Calculations on subsurface interstitial B under the Si-terminated tetragonal WSi2(112) surface (1.2 B atoms/nm², most stable site up to 2.15 Å deep) with r²SCAN+rVV10 on rescaled rev-vdW-DF2 geometries (remark: the same calculation in rev-vdW-DF2 missed its lab check on pure metals; reference state: metastable, as a structure with a displaced host atom lies lower) yield a relative energy vs. surface B of -0.63 eV.